First-principles data

Task: estimate the DFT (PBEsol) result for monoclinic CsK3Zn2Se4 (space group No. 8).
Answer: bulk modulus 22 GPa

Q: What does DFT (PBEsol) give for monoclinic CsKC8N6 (space group No. 8)?
A: The bulk modulus is 10 GPa.

Task: estimate the DFT-LDA result for Cs2PtP2 (space group Cmcm).
Answer: bulk modulus 27 GPa

Task: estimate the HSE06 hybrid DFT result for CaMgZn (space group I4mm) (remark: doubtful: it relaxed to a cell whose proportions differ from the given one's by over 8%).
Answer: bulk modulus 34 GPa

Q: What does DFT (PBEsol) give for monoclinic TiV2CN2 (space group No. 8)?
A: The bulk modulus is 308 GPa.

Q: What does DFT (PBEsol) give for trigonal Cd2MgS2Te (space group No. 156)?
A: The bulk modulus is 50 GPa.

Q: What does DFT (PBEsol) give for tetragonal Cs2Ca2AsSb (space group No. 99)?
A: The bulk modulus is 20 GPa.

Q: What does SevenNet-0 (machine-learned potential) give for Lu2Zr2Ag (space group I4/mmm) (remark: doubtful: it relaxed to a cell whose proportions differ from the given one's by over 8%)?
A: The bulk modulus is 59 GPa.